compound & symmetry & theory & cell volume per atom [Å^3/atom] \\
\hline
cubic RbZn$_{13}$ & Fm-3c, no. 226 & r²SCAN & 16.3 \\
hexagonal RbBaSb & P6$_3$/mmc, no. 194 & r²SCAN & 40.6 \\
MgPd3O6 & Cmmm & HSE & 10.8 \\
AlTaN2 & P63/mmc & r²SCAN & 9.4 \\
cubic Sc$_2$ReRu & Fm-3m, no. 225 & r²SCAN & 16.7 \\
tetragonal Pd$_6$ZnBi & P4/mmm, no. 123 & r²SCAN & 15.9 \\
tetragonal Cd$_2$PI & I-42d, no. 122 & r²SCAN & 32.2 \\
orthorhombic Cs$_2$MnO$_3$ & Cmce, no. 64 & r2SCAN+U & 21.9 \\
orthorhombic IrV$_3$O$_8$ & Imm2, no. 44 & r²SCAN & 10.1 \\
monoclinic LiGaGe$_2$Si$_5$As$_2$ & P2$_1$/m, no. 11 & r2SCAN+rVV10 & 20.7 \\
tetragonal Ca$_5$Ga$_2$O$_3$N$_2$ & I4/mmm, no. 139 & r²SCAN & 14.8 \\
KCuS & Cmcm & r2SCAN+rVV10 & 26.4 \\
orthorhombic Ti$_2$MoB & Cmcm, no. 63 & r²SCAN & 13.3 \\
BaAg2SiTe4 & I-42m & r2SCAN+rVV10 & 31.5 \\
hexagonal Sn$_2$TaSe$_2$ & P6$_3$/mmc, no. 194 & rev-vdW-DF2 & 24.4 \\
cubic Li$_2$LuYFe$_2$H$_{12}$ & F-43m, no. 216 & r²SCAN & 7.8 \\